{"compound": "OH-covered m-HfO2(-111) with 2.3 nm⁻² on-top and 2.3 nm⁻² bridge-bonded OH, after one-for-one F-for-OH exchange of 4.6 OH nm⁻²", "system": "1.31 nm² slab cell", "method": "HSE06//r²SCAN+rVV10", "modification-induced vacuum level shift, measured against the potential deep inside the slab [eV]": 0.34}